Simulation summary

formula & space group & system & method & result \\
\hline
Cu$_{3}$NiSi$_{4}$O$_{12}$ & P2/m & - & r2SCAN+U & G-modulus 33 GPa; E-modulus 80 GPa \\
Ba$_{2}$Sr$_{6}$Ti$_{5}$Re$_{3}$O$_{24}$ & C2/m & - & r2SCAN+U & stabilisation energy of the lowest-energy order found (collinear or non-collinear) with respect to the candidate's own magnetic order 18.3 meV per magnetic atom; stabilisation energy of non-collinear magnetic order at fixed crystal structure 17.6 meV per magnetic atom; noncollinear stabilization energy relative to the most stable collinear configuration 18.3 meV per magnetic atom; ΔE = E(FM) − E(lowest order, noncollinear included) 167 meV per magnetic atom \\
VMo$_{2}$Cr & P4/nmm & - & DFT (r2SCAN) & ρ 8.59 g cm⁻³; energy above the convex hull of competing phases 90 meV per atom; cohesive energy per atom 4.86 eV/atom; electronic DOS g(E$_{F}$) 0.48 per eV per atom \\
Fe$_{3}$AlO$_{6}$ & Ia$\bar{3}$ & - & r2SCAN+U & V/N 10.0 Å^3/atom \\
keutschite (AgCu$_{2}$AsS$_{4}$) & - & - & r2SCAN+rVV10 & magnetic moment 0.00 μ_B/atom \\
BiPtAlSe4 & P21/m & - & r2SCAN+rVV10 & calculated band gap 0.94 eV \\
K3BiTe3 & P213 & (210) surface & r2SCAN+rVV10 & specific surface energy 0.35 J m⁻² \\
ZnSi$_{2}$O$_{5}$ & P2$_{1}$/c & - & r2SCAN+rVV10 & magnetic moment 0.00 μ_B/atom \\